Crystal  Case  Method  Remark  Result
solution-phase equilibrium [Cd(OH)3(H2O)]⁻ ⇄ [Cd(OH)4]²⁻ + H⁺ (solvent: water)  -  DLPNO-CCSD(T)/CBS//B3LYP-D4 plus ωB97M-V/SMD solvation with no outer waters and a literature proton hydration energy  the same calculation in ωB97M-V/SMD missed its lab check; the method's mean absolute error on like measurements is 4.4 log units; a structure keeps a stray imaginary mode  acid dissociation exponent at 25 °C 18.7
reaction [GeCl3(OH)2]⁻ + H2O ⇌ [GeCl3(OH)3]²⁻ + H⁺ in aqueous solution  -  DLPNO-CCSD(T)/CBS//B3LYP-D4 plus ωB97M-V/SMD solvation with no outer waters and a literature proton hydration energy  the same calculation in ωB97M-V/SMD missed its lab check; the method's mean absolute error on like measurements is 4.4 log units  acid dissociation exponent at 25 °C 16.0
solution-phase equilibrium [PdCl3(H2O)]⁻ ⇄ [PdCl3(OH)]²⁻ + H⁺ (solvent: water)  -  ωB97M-V/SMD//B3LYP-D4 with 12 explicit outer waters  this method missed its lab check; the method's mean absolute error on like measurements is 1.6 log units  acid dissociation exponent at 25 °C 9.1; ΔrG° at 25 °C 51.8 kJ mol⁻¹
reaction [Ca(H2O)8]²⁺ ⇌ [Ca(OH)(H2O)6]⁺ + H2O + H⁺ in aqueous solution  -  r2SCAN-D4/SMD//B3LYP-D4 with 12 explicit outer waters  the same calculation in ωB97M-V/SMD missed its lab check; the method's mean absolute error on like measurements is 2.6 log units  acid dissociation exponent at 25 °C 7.3
aqueous-phase dissociation according to [VO(H3SiO4)(OH)(H2O)3]⁺ ⇄ H⁺ + [VO(H3SiO4)(OH)2] + 2 H2O  ligand, in any protonation state: silicate  ωB97M-V/SMD//B3LYP-D4 with no outer waters and a literature proton hydration energy  this method missed its lab check; the method's mean absolute error on like measurements is 4.1 log units  acid dissociation exponent at 25 °C -10.5; ΔrG° at 25 °C -59.7 kJ mol⁻¹
dissociation of [In(C2O4)(H2O)4]⁺ into [In(C2O4)(OH)(H2O)3] and H⁺ in aqueous solution  ligand, in any protonation state: oxalate  LC-ωPBE-D3(BJ)/SMD//B3LYP-D4 with no outer waters and a literature proton hydration energy  the same calculation in ωB97M-V/SMD missed its lab check; the method's mean absolute error on like measurements is 4.1 log units  acid dissociation exponent at 25 °C 2.3
aqueous equilibrium [Ge(C4H4O6)(OH)3(H2O)]⁻ ⇌ [Ge(C4H3O6)(OH)3]²⁻ + H2O + H⁺  ligand, in any protonation state: L-tartrate  ωB97M-V/SMD//B3LYP-D4 with 12 explicit outer waters plus a DLPNO-CCSD(T) correction found without them  the same calculation in ωB97M-V/SMD missed its lab check; the method's mean absolute error on like measurements is 1.9 log units  acid dissociation exponent at 25 °C 4.3
aqueous equilibrium [Fe(C2H9N2)(OH)(H2O)4]³⁺ ⇌ [Fe(C2H8N2)(OH)(H2O)3]²⁺ + H2O + H⁺  ligand, in any protonation state: ethylenediamine  ωB97M-V/SMD//B3LYP-D4 with no outer waters and a literature proton hydration energy  this method missed its lab check; the method's mean absolute error on like measurements is 4.1 log units  acid dissociation exponent at 25 °C -3.5; ΔrG° at 25 °C -20.1 kJ mol⁻¹
aqueous deprotonation with ligand loss [Zn(NO3)(H2O)5]⁺ → [Zn(NO3)(OH)(H2O)3] + H2O + H⁺  ligand, in any protonation state: nitrate  r2SCAN-D4/SMD//B3LYP-D4 with no outer waters and a literature proton hydration energy  the same calculation in ωB97M-V/SMD missed its lab check; the method's mean absolute error on like measurements is 4.0 log units  acid dissociation exponent at 25 °C 8.4
the aqueous equilibrium [CdF(H2O)5]⁺ ⇌ [CdF(OH)(H2O)3] + H2O + H⁺  -  PBE0-D3(BJ)/SMD//B3LYP-D4 with 12 explicit outer waters  the same calculation in ωB97M-V/SMD missed its lab check; the method's mean absolute error on like measurements is 2.2 log units  acid dissociation exponent at 25 °C 9.0
the aqueous equilibrium [La(H2O)9]³⁺ ⇌ [La(OH)(H2O)7]²⁺ + H2O + H⁺  -  ωB97M-V/SMD//B3LYP-D4 with no outer waters and a literature proton hydration energy  this method missed its lab check; the method's mean absolute error on like measurements is 4.1 log units  acid dissociation exponent at 25 °C 10.0; ΔrG° at 25 °C 57.1 kJ mol⁻¹
aqueous-phase dissociation according to [Ag(C6H5N3)(H2O)3]⁺ ⇄ H⁺ + [Ag(C6H4N3)(H2O)] + 2 H2O  ligand, in any protonation state: benzotriazole  PBE0-D3(BJ)/SMD//B3LYP-D4 with 12 explicit outer waters  the same calculation in ωB97M-V/SMD missed its lab check; the method's mean absolute error on like measurements is 2.2 log units  acid dissociation exponent at 25 °C 1.8
reaction [GeF(OH)4]⁻ + H2O ⇌ [GeF(OH)5]²⁻ + H⁺ in aqueous solution  -  LC-ωPBE-D3(BJ)/SMD//B3LYP-D4 with no outer waters and a literature proton hydration energy  the same calculation in ωB97M-V/SMD missed its lab check; the method's mean absolute error on like measurements is 4.1 log units  acid dissociation exponent at 25 °C 21.7
aqueous-phase dissociation according to [BiF2(H2O)5]⁺ ⇄ H⁺ + [BiF2(OH)(H2O)2] + 2 H2O  -  DLPNO-CCSD(T)/CBS//B3LYP-D4 plus ωB97M-V/SMD solvation with no outer waters and a literature proton hydration energy  the same calculation in ωB97M-V/SMD missed its lab check; the method's mean absolute error on like measurements is 4.4 log units  acid dissociation exponent at 25 °C -0.9
reaction [VO(OH)(H2O)4]²⁺ ⇌ [VO2(H2O)4]⁺ + H⁺ in aqueous solution  -  r2SCAN-D4/SMD//B3LYP-D4 with no outer waters and a literature proton hydration energy  the same calculation in ωB97M-V/SMD missed its lab check; the method's mean absolute error on like measurements is 4.0 log units  acid dissociation exponent at 25 °C -10.2
aqueous acid–base equilibrium [MoO2F(OH)(H2O)2] ⇌ [MoO3F(H2O)]⁻ + H⁺ + H2O  -  r2SCAN-D4/SMD//B3LYP-D4 with no outer waters and a literature proton hydration energy  the same calculation in ωB97M-V/SMD missed its lab check; the method's mean absolute error on like measurements is 4.0 log units  acid dissociation exponent at 25 °C 1.5